Simulation summary

When the silver aluminum sulfide Ag3AlS4 (I-42m, No. 121) is calculated with MACE-MPA-0 (machine-learned potential), the E_form is -0.30 eV/atom.
We ran MS1 on intermetallic Cr4NbGa3 (I4/mmm, No. 139) (remark: doubtful: it includes the strain energy of another functional's geometry) and found that its E_form is -0.05 eV/atom.